Formula; System; Method; Remark; Result
C_O + H near the interface of amorphous Al2O3 on amorphous InGaZnO4; within non-crystalline InGaZnO4, 6.9 Å from interface no. 1; DFT-r2SCAN; "one site in one model; includes a wider rearrangement of the stack; an unsure charge correction; not checked against measurements"; binding energy (positive if bound) relative to a free H atom (charge +5 before and after) 3.60 eV
N on Si's site with added H near the interface of Si4O5N2 on Si(001); 7.3 Å into the Si from interface 1; DFT-r2SCAN; "one site in one model; not checked against measurements"; binding energy (positive if bound) relative to a free H atom (charge +1 before and after) 2.50 eV
Sn_Ga + H near the interface of amorphous HfO2 on amorphous InGaZnO4; within non-crystalline InGaZnO4, 1.2 Å from interface no. 1; HISS; "one site in one model; includes a wider rearrangement of the stack; not checked against measurements"; binding energy (positive if bound) relative to a free H atom (charge 0 before and after) 4.09 eV
O vacancy with added H near the interface of orthorhombic Hf0.5Zr0.5O2(100) on amorphous SiO2; 1.8 Å from interface 2, on the orthorhombic Hf0.5Zr0.5O2 side; DFT-r2SCAN; "one site in one model; not checked against measurements"; "binding energy (positive if bound) relative to a free H atom (charge +1 before and after) 3.69 eV; binding energy (positive if bound) relative to a free H atom (charge 0 before and after) 2.96 eV; binding energy (positive if bound) relative to a free H atom (charge -1 before and after) 3.06 eV; binding energy (positive if bound) relative to a free H atom (Fermi level at the CBM of orthorhombic Hf0.5Zr0.5O2) 2.70 eV"
Si vacancy with added H near the interface of nitrided SiO2 on 4H-SiC(11-20); 2.2 Å deep in the 4H-SiC, measured from interface 1; HISS; "one site in one model; the defect moves or rebonds away from this site; the passivant doesn't stay bonded at the defect; includes a wider rearrangement of the stack; its depth differs with its charge; not checked against measurements"; binding energy (positive if bound) relative to a free H atom (charge +2 before and after) 2.50 eV